Simulation summary

compound, system, method, remark, result
free pair of neutral oxygen and strontium atoms, "lowest electronic state found, classical scattering by the repulsive part of the potential, O striking Sr at rest, by laboratory energy", scalar-relativistic r²SCAN, not checked against measurements, nuclear stopping cross section (at 118 eV) 80.7 eV Å²; nuclear stopping cross section (at 355 eV) 148 eV Å²; nuclear stopping cross section (at 1183 eV) 238 eV Å²; nuclear stopping cross section (at 3548 eV) 316 eV Å²
free pair of neutral technetium and silver atoms, "lowest electronic state found, classical scattering by the repulsive part of the potential, Tc striking Ag at rest, by laboratory energy", scalar-relativistic r²SCAN, not checked against measurements, nuclear stopping cross section (at 191 eV) 461 eV Å²; nuclear stopping cross section (at 572 eV) 890 eV Å²; nuclear stopping cross section (at 1908 eV) 1730 eV Å²; nuclear stopping cross section (at 5723 eV) 2840 eV Å²
an isolated pair of neutral Li and Te atoms, "lowest electronic state found, classical scattering by the repulsive part of the potential, Te striking Li at rest, by laboratory energy", scalar-relativistic r²SCAN, not checked against measurements, nuclear stopping cross section (at 1939 eV) 430 eV Å²; nuclear stopping cross section (at 5816 eV) 685 eV Å²; nuclear stopping cross section (at 19386 eV) 951 eV Å²; nuclear stopping cross section (at 58159 eV) 1140 eV Å²
an isolated pair of neutral Si and Sr atoms, "lowest electronic state found, classical scattering by the repulsive part of the potential, Si striking Sr at rest, by laboratory energy", scalar-relativistic r²SCAN, not checked against measurements, nuclear stopping cross section (at 132 eV) 193 eV Å²; nuclear stopping cross section (at 396 eV) 328 eV Å²; nuclear stopping cross section (at 1321 eV) 518 eV Å²; nuclear stopping cross section (at 3962 eV) 725 eV Å²
free pair of neutral phosphorus and titanium atoms, "lowest electronic state found, classical scattering by the repulsive part of the potential, P striking Ti at rest, by laboratory energy", scalar-relativistic r²SCAN, not checked against measurements, nuclear stopping cross section (at 165 eV) 248 eV Å²; nuclear stopping cross section (at 494 eV) 443 eV Å²; nuclear stopping cross section (at 1647 eV) 667 eV Å²; nuclear stopping cross section (at 4941 eV) 885 eV Å²
free pair of neutral gallium and xenon atoms, "lowest electronic state found, classical scattering by the repulsive part of the potential, Xe striking Ga at rest, by laboratory energy", scalar-relativistic r²SCAN, not checked against measurements, nuclear stopping cross section (at 288 eV) 637 eV Å²; nuclear stopping cross section (at 865 eV) 1170 eV Å²; nuclear stopping cross section (at 2883 eV) 2180 eV Å²; nuclear stopping cross section (at 8649 eV) 3420 eV Å²
free pair of neutral chlorine and lanthanum atoms, "lowest electronic state found, classical scattering by the repulsive part of the potential, La striking Cl at rest, by laboratory energy", scalar-relativistic r²SCAN, not checked against measurements, nuclear stopping cross section (at 492 eV) 752 eV Å²; nuclear stopping cross section (at 1476 eV) 1350 eV Å²; nuclear stopping cross section (at 4918 eV) 2220 eV Å²; nuclear stopping cross section (at 14755 eV) 3250 eV Å²
free pair of neutral carbon and lead atoms, "lowest electronic state found, classical scattering by the repulsive part of the potential, C striking Pb at rest, by laboratory energy", scalar-relativistic r²SCAN, not checked against measurements, nuclear stopping cross section (at 106 eV) 32.7 eV Å²; nuclear stopping cross section (at 317 eV) 58.0 eV Å²; nuclear stopping cross section (at 1058 eV) 96.8 eV Å²; nuclear stopping cross section (at 3174 eV) 134 eV Å²
free pair of neutral neon and iridium atoms, "lowest electronic state found, classical scattering by the repulsive part of the potential, Ir striking Ne at rest, by laboratory energy", scalar-relativistic r²SCAN, not checked against measurements, nuclear stopping cross section (at 1053 eV) 611 eV Å²; nuclear stopping cross section (at 3158 eV) 1110 eV Å²; nuclear stopping cross section (at 10525 eV) 1930 eV Å²; nuclear stopping cross section (at 31576 eV) 2890 eV Å²
free pair of neutral strontium and iridium atoms, "lowest electronic state found, classical scattering by the repulsive part of the potential, Ir striking Sr at rest, by laboratory energy", scalar-relativistic r²SCAN, not checked against measurements, nuclear stopping cross section (at 319 eV) 671 eV Å²; nuclear stopping cross section (at 958 eV) 1350 eV Å²; nuclear stopping cross section (at 3194 eV) 2620 eV Å²; nuclear stopping cross section (at 9581 eV) 4340 eV Å²
an isolated pair of neutral H and Te atoms, "lowest electronic state found, classical scattering by the repulsive part of the potential, Te striking H at rest, by laboratory energy", scalar-relativistic r²SCAN, not checked against measurements, nuclear stopping cross section (at 12759 eV) 240 eV Å²; nuclear stopping cross section (at 38276 eV) 333 eV Å²; nuclear stopping cross section (at 127587 eV) 411 eV Å²; nuclear stopping cross section (at 382762 eV) 398 eV Å²
free pair of neutral antimony and osmium atoms, "lowest electronic state found, classical scattering by the repulsive part of the potential, Sb striking Os at rest, by laboratory energy", scalar-relativistic r²SCAN, not checked against measurements, nuclear stopping cross section (at 164 eV) 441 eV Å²; nuclear stopping cross section (at 492 eV) 869 eV Å²; nuclear stopping cross section (at 1640 eV) 1670 eV Å²; nuclear stopping cross section (at 4920 eV) 2820 eV Å²
free pair of neutral phosphorus and gold atoms, "lowest electronic state found, classical scattering by the repulsive part of the potential, Au striking P at rest, by laboratory energy", scalar-relativistic r²SCAN, not checked against measurements, nuclear stopping cross section (at 736 eV) 695 eV Å²; nuclear stopping cross section (at 2208 eV) 1330 eV Å²; nuclear stopping cross section (at 7359 eV) 2370 eV Å²; nuclear stopping cross section (at 22077 eV) 3610 eV Å²
free pair of neutral potassium and titanium atoms, "lowest electronic state found, classical scattering by the repulsive part of the potential, Ti striking K at rest, by laboratory energy", scalar-relativistic r²SCAN, not checked against measurements, nuclear stopping cross section (at 222 eV) 380 eV Å²; nuclear stopping cross section (at 667 eV) 645 eV Å²; nuclear stopping cross section (at 2224 eV) 1050 eV Å²; nuclear stopping cross section (at 6673 eV) 1430 eV Å²
free pair of neutral zirconium and thallium atoms, "lowest electronic state found, classical scattering by the repulsive part of the potential, Tl striking Zr at rest, by laboratory energy", scalar-relativistic r²SCAN, not checked against measurements, nuclear stopping cross section (at 324 eV) 778 eV Å²; nuclear stopping cross section (at 972 eV) 1480 eV Å²; nuclear stopping cross section (at 3240 eV) 2840 eV Å²; nuclear stopping cross section (at 9721 eV) 4700 eV Å²
free pair of neutral chlorine and nickel atoms, "lowest electronic state found, classical scattering by the repulsive part of the potential, Ni striking Cl at rest, by laboratory energy", scalar-relativistic r²SCAN, not checked against measurements, nuclear stopping cross section (at 266 eV) 362 eV Å²; nuclear stopping cross section (at 797 eV) 661 eV Å²; nuclear stopping cross section (at 2656 eV) 1180 eV Å²; nuclear stopping cross section (at 7967 eV) 1680 eV Å²
free pair of neutral phosphorus and tin atoms, "lowest electronic state found, classical scattering by the repulsive part of the potential, Sn striking P at rest, by laboratory energy", scalar-relativistic r²SCAN, not checked against measurements, nuclear stopping cross section (at 483 eV) 636 eV Å²; nuclear stopping cross section (at 1450 eV) 1150 eV Å²; nuclear stopping cross section (at 4833 eV) 2020 eV Å²; nuclear stopping cross section (at 14498 eV) 2890 eV Å²
free pair of neutral beryllium and boron atoms, "lowest electronic state found, classical scattering by the repulsive part of the potential, Be striking B at rest, by laboratory energy", scalar-relativistic r²SCAN, not checked against measurements, nuclear stopping cross section (at 183 eV) 80.5 eV Å²; nuclear stopping cross section (at 550 eV) 99.1 eV Å²; nuclear stopping cross section (at 1834 eV) 104 eV Å²; nuclear stopping cross section (at 5501 eV) 81.5 eV Å²
an isolated pair of neutral Al and Cu atoms, "lowest electronic state found, classical scattering by the repulsive part of the potential, Cu striking Al at rest, by laboratory energy", scalar-relativistic r²SCAN, not checked against measurements, nuclear stopping cross section (at 336 eV) 398 eV Å²; nuclear stopping cross section (at 1007 eV) 724 eV Å²; nuclear stopping cross section (at 3355 eV) 1180 eV Å²; nuclear stopping cross section (at 10065 eV) 1640 eV Å²
free pair of neutral cobalt and tungsten atoms, "lowest electronic state found, classical scattering by the repulsive part of the potential, W striking Co at rest, by laboratory energy", scalar-relativistic r²SCAN, not checked against measurements, nuclear stopping cross section (at 412 eV) 590 eV Å²; nuclear stopping cross section (at 1236 eV) 1180 eV Å²; nuclear stopping cross section (at 4119 eV) 2340 eV Å²; nuclear stopping cross section (at 12358 eV) 3940 eV Å²
free pair of neutral strontium and gold atoms, "lowest electronic state found, classical scattering by the repulsive part of the potential, Sr striking Au at rest, by laboratory energy", scalar-relativistic r²SCAN, not checked against measurements, nuclear stopping cross section (at 144 eV) 319 eV Å²; nuclear stopping cross section (at 433 eV) 625 eV Å²; nuclear stopping cross section (at 1445 eV) 1210 eV Å²; nuclear stopping cross section (at 4335 eV) 1990 eV Å²
free pair of neutral fluorine and iron atoms, "lowest electronic state found, classical scattering by the repulsive part of the potential, F striking Fe at rest, by laboratory energy", scalar-relativistic r²SCAN, not checked against measurements, nuclear stopping cross section (at 134 eV) 111 eV Å²; nuclear stopping cross section (at 402 eV) 189 eV Å²; nuclear stopping cross section (at 1340 eV) 315 eV Å²; nuclear stopping cross section (at 4021 eV) 422 eV Å²
free pair of neutral nickel and bismuth atoms, "lowest electronic state found, classical scattering by the repulsive part of the potential, Ni striking Bi at rest, by laboratory energy", scalar-relativistic r²SCAN, not checked against measurements, nuclear stopping cross section (at 128 eV) 206 eV Å²; nuclear stopping cross section (at 384 eV) 402 eV Å²; nuclear stopping cross section (at 1281 eV) 753 eV Å²; nuclear stopping cross section (at 3843 eV) 1250 eV Å²
free pair of neutral boron and barium atoms, "lowest electronic state found, classical scattering by the repulsive part of the potential, B striking Ba at rest, by laboratory energy", scalar-relativistic r²SCAN, not checked against measurements, nuclear stopping cross section (at 108 eV) 43.8 eV Å²; nuclear stopping cross section (at 324 eV) 70.9 eV Å²; nuclear stopping cross section (at 1079 eV) 107 eV Å²; nuclear stopping cross section (at 3236 eV) 135 eV Å²